{"formula": "CaCuP", "sg": "I41md", "xc": "DFT-r2SCAN", "g(EF) [per eV per atom]": 0.26}
{"formula": "Ta4GeB3", "sg": "P6_3/mmc, #194", "xc": "DFT-r2SCAN", "g(EF) [per eV per atom]": 0.31}
{"formula": "NiAsS", "sg": "P21/c", "xc": "DFT-r2SCAN", "g(EF) [per eV per atom]": 0.37}
{"formula": "BaAgGa", "sg": "C2/m, #12", "xc": "DFT-r2SCAN", "g(EF) [per eV per atom]": 0.41}
{"formula": "Zr5NiSb3", "sg": "P63/mcm", "xc": "DFT-r2SCAN", "g(EF) [per eV per atom]": 0.68}
{"formula": "Hf3Sn", "sg": "Pm-3m, #221", "xc": "DFT-r2SCAN", "g(EF) [per eV per atom]": 0.63}
{"formula": "Pd8Au2Se", "sg": "Imm2", "xc": "DFT-r2SCAN", "g(EF) [per eV per atom]": 0.46}
{"formula": "orthorhombic tungsten diphosphide", "xc": "DFT-r2SCAN", "g(EF) [per eV per atom]": 0.18}